## ring-C5 adsorbed on Ir(111), ring-C5: a ring of bare carbon atoms
rev-vdW-DF2 results
adsorbate net charge from Bader charge analysis: -1.02 e
work function change upon adsorption at one adsorbate per 1.03 nm²: -0.12 eV
harmonic ν_max of the adsorbate: 1063 cm⁻¹

## silicon nitride (P6₃/m), β-Si₃N₄-type phase, (01-10)[0001] slip system, shear with all other strains free to relax
DFT (PBEsol) results
remark: the same calculation in r2SCAN missed its lab check
ideal shear strength (ISS) taken as the first peak in true stress: 17.8 GPa